According to DFT-r2SCAN, Be1 Cd1 O4 Si1 (No. 82) has an average volume per atom of 11.5 Å^3/atom.

According to DFT-r2SCAN, Al2 Bi1 La1 O6 (No. 26) has a crystal density of 7.52 g/cm³, a formation energy ΔEcp relative to the most competing phases of 34 meV per atom and a cohesive energy per atom of 5.98 eV atom⁻¹.

At the DFT-r2SCAN level, La1 Mn6 O12 V1 (No. 148) shows an average volume per atom of 10.4 Å^3/atom.

According to DFT-r2SCAN, MgNiPtGa4 (P4/mmm) has a crystal density of 8.77 g/cm³, a cohesive energy per atom of 3.81 eV atom⁻¹ and a Fermi-level density of states of 0.227 per eV per atom.

According to vdW-DF3-opt2, Br4 O1 Os1 Tl1 (No. 12) has a crystal density of 7.08 g/cm³, a formation energy ΔEcp relative to the most competing phases of -39 meV per atom and a Fermi-level density of states of 0.46 per eV per atom.

According to DFT-r2SCAN, Lu2ReC2 (Pnma) has a net spin moment of 0.00 Bohr magnetons per atom.

At the DFT-r2SCAN level, Ca3 Pd2 Pr1 Zn2 (No. 123) (remark: 4f levels left out) shows a calculated bandgap of 0.00 eV.

At the r²SCAN+rVV10 level, Ac1 Bi1 Pd1 (No. 216) shows a crystal density of 10.17 g/cm³, a formation energy ΔEcp relative to the most competing phases of 7 meV per atom and a cohesive energy per atom of 4.64 eV atom⁻¹.

At the DFT-PBE level, Ba2 Si1 Te4 (No. 11) shows a net spin moment of 0.00 Bohr magnetons per atom.

At the DFT-r2SCAN level, CaPtPb (P-62m) shows a net spin moment of 0.00 Bohr magnetons per atom.

According to r²SCAN+rVV10, Cl1 Rh1 S1 (No. 216) has a crystal density of 4.60 g/cm³, a formation energy ΔEcp relative to the most competing phases of 24 meV per atom and a cohesive energy per atom of 4.17 eV atom⁻¹.

At the DFT-r2SCAN level, Cs1 O6 Sb1 W1 (No. 46) shows a crystal density of 6.45 g/cm³ and a cohesive energy per atom of 5.25 eV atom⁻¹.

At the r²SCAN+rVV10 level, As₂Te₃ (arsenic telluride) (No. 62) shows a calculated bandgap of 0.29 eV. As measured, As2Te3 (C2/m) has a band gap of 1.0 eV (298 K).

At the r²SCAN+U level, RbLiCrO4 (P31c) shows a crystal density of 3.02 g/cm³ and a formation energy ΔEcp relative to the most competing phases of -11 meV per atom.

At the r²SCAN+rVV10 level, Br3 Rb1 Sr1 (No. 221) shows a formation energy from the elements of -2.18 eV atom⁻¹.

According to r²SCAN+rVV10, Br4 Cs2 Mg1 (No. 62) has an average volume per atom of 38.2 Å^3/atom.

According to r²SCAN+rVV10, Eu2 F1 I1 O1 (No. 67) has a net spin moment of 2.80 Bohr magnetons per atom.

According to DFT-r2SCAN, Li2NiH6 (Fm-3m) has a calculated bandgap of 2.67 eV.

At the DFT-r2SCAN level, Cu2 H9 Sr3 (No. 164) shows a frequency of the lowest Γ-point optical mode of -256 1/cm and a frequency of the highest optical mode at q = 0 neglecting LO–TO splitting of 1344 1/cm.

According to DFT-r2SCAN, perovskite CaZrS3 (Pnma) has a compression modulus of 75 GPa.

At the DFT-PBE level, H2 Sb1 Ti3 (No. 131) shows a net spin moment of 0.00 Bohr magnetons per atom.

At the DFT-HSE06 level, Ba1 S1 Se2 Ti1 (No. 36) shows a calculated bandgap of 0.29 eV.

At the DD-r²SCANH with spin-orbit coupling level, Rb2Sr(SeO4)2 (R-3m) shows a smallest vertical gap relative to the band gap Eg, both from DD-r2SCANH of 0.00 eV.

According to DFT-HSE06, Ba1 Lu2 O6 Sn1 (No. 146) has an average volume per atom of 14.2 Å^3/atom.